(101) face of α-cristobalite (SiO2) bearing 4.9 single silanols (≡Si–OH) per square nanometre, reaction O-W(NtBu)2(NMe2)* + N2H4 → O-W(NtBu)2(NHNH2)* + HNMe2 (co-reactant's ligand exchange; following O-H* + W(NtBu)2(NMe2)2 → O-W(NtBu)2(NMe2)* + HNMe2; the grafted W is bonded to one O of the surface), calculated in a cell of 1.63 square nanometers / r2SCAN+rVV10 / newly formed W–N bond distance in the final state 1.94 Å